Formula & Symmetry & Case & Theory & Average volume per atom [Å³/atom] \\
\hline
Fe2PtNi9 & P4/mmm & -1% uniaxial strain along [100] & EAM (force field) & 11 \\